Computed values

## V_O in a-In-Ga-Zn-O (In:Ga:Zn = 1:1:2), model 8 (162 atoms/cell), Fermi level at EC, reservoir ½O₂
HISS results
remark: a learned potential made the glass; not checked against measurements; corrected for the glass's own relaxation
defect formation energy at the lowest-energy site, q = +2: 2.95 eV

## diffusion of the pair of substitutional P and a vacancy on Ni sites along the Σ7 (321)[-111] symmetric tilt grain boundary in CsCl-type NiAl
RPBE results
remark: not checked against measurements
point-defect segregation energy from bulk NiAl (negative if exothermic): -1.32 eV

## pre-reaction adduct of Mo(N(CH₃)₂)4 and HCOOH on the gas-phase protolysis path yielding Mo(N(CH₃)₂)3(HCOO) + HN(CH₃)₂, singlet spin state
ωB97X-D3(BJ) results
Mo–N distance (bond broken in the reaction): 1.98 angstrom
Mayer bond order of the Mo–N bond broken in the reaction: 0.76
H–O distance (bond broken in the reaction): 1.03 angstrom
Mayer bond order of the H–O bond broken in the reaction: 0.83
Mo-O bond distance (bond that forms during the reaction): 3.73 angstrom
Mayer bond order (MBO) of the Mo–O bond created during the reaction: 0.00

## amorphous In-Ga-Zn oxide (In:Ga:Zn = 2:1:1), O atom (neighbours Ga at 1.86 Å (which has 5 O), Ga at 1.88 Å (5 O), Zn at 2.10 Å (4 O), In at 2.14 Å (6 O)), defect-free, quenched sample 8, 1 eV broadening, energy scale calibrated to ZnO's measured peak
r2SCAN with half a core hole results
remark: not checked against measurements; a learned potential made the glass
absorption cross-section at the only O K-edge peak: 1.40 Mb

## amorphous indium gallium zinc oxide with an atomic ratio of In:Ga:Zn = 5:1:3, O atom (neighbours Ga at 1.82 Å (which has 4 O), Zn at 1.99 Å (4 O), In at 2.10 Å (5 O); 2.57 Å from the defect) at an O vacancy (charge +2; the missing O was bonded to 2 In and 1 Ga; nearest metals In at 1.4 Å, In at 2.5 Å, Zn at 2.9 Å, Ga at 3.0 Å and Zn at 3.3 Å), broadened by 1 eV, energy scale aligned to the experimental peak of ZnO
LAK with a full core hole on r2SCAN geometries results
remark: such values missed their lab check; a learned potential made the glass; includes a lasting rearrangement of the glass
O K-edge XANES onset energy at σ = 0.25 Mb: 531.58 eV
normalized first moment of the O K-edge XAS spectrum over 528–548 eV: 538.51 eV
energy of the 1st of 4 peaks in the oxygen K-edge X-ray absorption spectrum: 534.2 eV
absorption peak position E_peak at the O K edge (peak 2 of 4): 537.5 eV
O K-edge XANES peak position (peak 3 of 4): 541.2 eV
position of the 4th of 4 absorption peaks at the O K edge: 546.9 eV

## amorphous indium gallium zinc oxide with an atomic ratio of In:Ga:Zn = 4:1:1, O atom (bonded to 2 In and 1 Ga; 1.60 Å from the defect) at interstitial H (charge +1; as a hydroxyl; nearest metals In at 2.5 Å, In at 2.6 Å, In at 2.6 Å, In at 2.7 Å and Ga at 2.8 Å)
r2SCAN meta-GGA results
remark: not checked against measurements; a learned potential made the glass; without the cell's charged background, about 0.2 eV higher per unit of positive charge; with the core hole its sign may differ
initial-state O 1s core-level binding energy shift relative to the O average in the defect-free film: -0.01 eV
initial-state oxygen 1s core-electron binding energy minus that of the same atom without the defect: 0.31 eV

## SiC (polytype 4H, P63mc) with 3.8×10²⁰ cm⁻³ of N impurities at 0.781% occupancy of the Si sublattice, periodic supercell, dopant charge state q = 0, k site next to 4 C, undoped r2SCAN cell parameters, site point group Cs, SOC not included
r2SCAN meta-GGA results
remark: not checked against measurements; another form is close in energy, and other methods may prefer it
N character of the CBM: 0.9 %
exchange splitting of the conduction band minimum (minority minus majority spin): 0.011 eV

## bare Ru(0001), band of the C-C stretch of CH2 bonded to C and two Ru (mixed with the scissor of CH2 bonded to C and two Ru; one mode per cell) at the reacting site after the step Et* → CH2=CH2* + H* (earlier: Et is adsorbed alone), 1.0 nm² cell
r2SCAN+rVV10 results
remark: not checked against measurements; the product may have lower forms
IR intensity per cell with the field normal to the surface: 1.4 km/mol

## a-HfO₂ carrying 6.7 OH nm⁻², 3.3 nm⁻² of which were then replaced by Cl, recoil ejection of HfCl from the surface, HfCl (bridging ligands included) given a 14.33 eV kick normal to and out of the surface, 5 Hf-O, 1 Hf-Cl and 1 Cl-Hf bonds to the surface, Hf lying 3.39 Å below the top atom, 1.19 nm² lateral cell, 0 K, one MD run, desorbing fragment = kicked atoms with retained ligands, minus any that broke loose
r2SCAN molecular dynamics results
remark: may be off, as the trajectory didn't conserve energy well; a learned potential made the glass
sphere-integrated spin magnetization of the escaping fragment at 14.8 fs: 0.00 Bohr magnetons
sphere-integrated spin magnetization of the escaping fragment at 31.3 fs: 0.00 Bohr magnetons
sphere-integrated spin magnetization of the escaping fragment at 52.3 fs: 0.00 Bohr magnetons
sphere-integrated spin magnetization of the escaping fragment at 77.8 fs: 0.00 Bohr magnetons
sphere-integrated spin magnetization of the escaping fragment at 107.8 fs: 0.00 Bohr magnetons
sphere-integrated spin magnetization of the escaping fragment at 140.8 fs: 0.00 Bohr magnetons

## low quartz (SiO₂), Cu-C pair (Cuᵢ–C_O), charge +2, spin 1/2, about C1 symmetry, nucleus: O with 2 Si at 1.58 to 1.64 Å, 2.81 Å from the atom with the most spin
r2SCAN on HSE06 geometries results
remark: may be spin-contaminated; in a test radical the isotropic part was over 25% off the all-electron value
isotropic ¹⁷O hyperfine constant A_iso: -9.99 MHz
A_dip(¹⁷O) (A∥ = A_iso + 2A_dip): -7.27 MHz

## antipolar orthorhombic (Pbca) ZrO2 with Ga on 6.25% of the cation sites and V on 6.25% of the cation sites, stress-free, one quasi-random Zr28Ga2V2O64 cell
r2SCAN+rVV10 results
remark: not checked against measurements
ΔE relative to the monoclinic phase: 43.7 meV per formula unit

## CH₃CH on the (100) surface of rhodium
rev-vdW-DF2 results
remark: this method missed its lab check
formation energy w.r.t. CH₄(g) + H₂(g): 1.03 eV